DFT results

formula  case  functional  remark  relative Gibbs energy of the post-reaction complex (25 °C, separated reactants as zero) [kJ/mol]
aqueous Si(CH3)(NH2)2-NHSiH3 + H2PO4⁻ reaction (Si–N cleavage, SiCN cluster model)  associative pathway, 3 additional explicit waters, etchant concentration 1 mol/L  r²SCAN-D4/SMD//B3LYP-D4  this method missed its lab check  -67.1
reaction Si(OH)3-SiH2F + H2O (Si-Si cleavage, aqueous, Si cluster model)  3 additional explicit water molecules, pure water, associative mechanism  ωB97M-V/C-PCM//B3LYP-D4  this method missed its lab check  -108.5
aqueous cleavage of the Ti-N bond of Ti(OH)3-NHTi(OH)3 (a cluster model of the oxidised surface of a nitride of Ti) by two HF  pathway with the new ligand coordinating to the metal first, 3 additional explicit waters, preformed etchant complex at 1 mol/L  ωB97M-V/SMD//B3LYP-D4  this method missed its lab check; includes the metal's uptake of water; the metal may hold too few waters; forms with a further bridge, which can be much lower, were left out  -177.6
HF-mediated Si–O bond scission in aqueous Si(OH)3-OGa(OH)2(H2O) (a molecular model of gallium silicate)  associative pathway, 3 additional explicit waters, etchant concentration 1 mol/L  LC-ωPBE-D3(BJ)/SMD//B3LYP-D4  this method missed its lab check; includes the metal's uptake of water; the metal may hold too few waters; forms with a further bridge, which can be much lower, were left out  -4.4
the aqueous cleavage of the Si-Ge bond of SiH2(GeH3)-GeH3 (a cluster model of SiGe) by F⁻  2 further explicit waters, etchant at 1 mol/L, associative path  ωB97M-V/SMD//B3LYP-D4  this method missed its lab check  -29.7
aqueous hydrolysis of the Si–O bond in the Zr silicate model cluster SiF3-OZr(OH)3 with the assistance of H3PO4  associative pathway, 3 additional explicit waters, etchant concentration 1 mol/L  ωB97M-V/SMD//B3LYP-D4  this method missed its lab check; includes the metal's uptake of water; the metal may hold too few waters; forms with a further bridge, which can be much lower, were left out  -43.7
aqueous TaO(OH)2-OTaO(OH)2 + H2PO4⁻ reaction (Ta–O cleavage, Ta2O5 cluster model)  with 3 extra explicit water molecules and 1 M etchant, route where the new group first attaches to the metal  r²SCAN-D4/SMD//B3LYP-D4  this method missed its lab check; includes the metal's uptake of water; the metal may hold too few waters; forms with a further bridge, which can be much lower, were left out  -83.6
aqueous reaction of OH⁻ with [In(OH)3-OSi(OH)3]⁻ (a cluster representing a silicate of In) that breaks the In–O bond  3 more waters included explicitly, 1 mol dm⁻³ etchant, proceeds by hydrolysis  ωB97M-V/SMD//B3LYP-D4  this method missed its lab check; continuum solvation is poor at so high a charge; includes the metal's uptake of water; the metal may hold too few waters; forms with a further bridge, which can be much lower, were left out  2.6
hydrolytic Si–O cleavage facilitated by aqueous F⁻ in a SiF3-OSi(OH)3 cluster representing SiO2  associative pathway, 3 additional explicit waters, etchant concentration 1 mol/L  ωB97M-V/SMD//B3LYP-D4  this method missed its lab check  -19.9